Calculated properties

amorphous indium zinc oxide (In0.94Zn0.06O1.47) was studied in r2SCAN+rVV10 (remark: a learned potential made the glass), where its mean Born charge (In) equals 3.25 e, its mean Born charge (O) equals -2.16 e and its mean Born charge (Zn) equals 2.16 e.
a-Ta0.43Al0.23Zr0.18Hf0.16Ox was studied in r2SCAN+rVV10 (remark: a learned potential made the glass), where its mean Born charge (Al) equals 3.12 e, its mean Born charge (Hf) equals 4.97 e, its mean Born charge (O) equals -2.34 e, its mean Born charge (Ta) equals 5.70 e and its mean Born charge (Zr) equals 5.14 e.
Within r2SCAN+rVV10, a-Si0.41Na0.32Al0.27Ox (remark: a learned potential made the glass) is found to have a mean Born charge (Al) of 2.54 e, a mean Born charge (Na) of 1.09 e, a mean Born charge (O) of -1.62 e and a mean Born charge (Si) of 2.97 e.
Within r2SCAN+rVV10, a-TiLaZrOx (Ti:La:Zr = 85:10:5) (remark: a learned potential made the glass) is found to have a mean Born charge (La) of 4.57 e, a mean Born charge (O) of -2.65 e, a mean Born charge (Ti) of 5.21 e and a mean Born charge (Zr) of 5.66 e.
a-SiMgOx (Si:Mg = 85:15) was studied in r2SCAN+rVV10 (remark: a learned potential made the glass), where its mean Born charge (Mg) equals 1.96 e, its mean Born charge (O) equals -1.61 e and its mean Born charge (Si) equals 3.16 e.
a-As–Te–Se (31 at.% As, 17 at.% Te and 52 at.% Se) was studied in r2SCAN+rVV10 (remark: a learned potential made the glass), where its mean Born charge (As) equals 1.89 e, its mean Born charge (Se) equals -1.20 e and its mean Born charge (Te) equals 0.25 e.
Within r2SCAN+rVV10, a-Ta0.73Hf0.19La0.08Ox (remark: a learned potential made the glass) is found to have a mean Born charge (Hf) of 5.29 e, a mean Born charge (La) of 4.55 e, a mean Born charge (O) of -2.46 e and a mean Born charge (Ta) of 5.92 e.
a-Ge–Se–S (13 at.% Ge, 56 at.% Se and 31 at.% S) was studied in r2SCAN+rVV10 (remark: a learned potential made the glass), where its mean Born charge (Ge) equals 2.43 e, its mean Born charge (S) equals -0.66 e and its mean Born charge (Se) equals -0.19 e.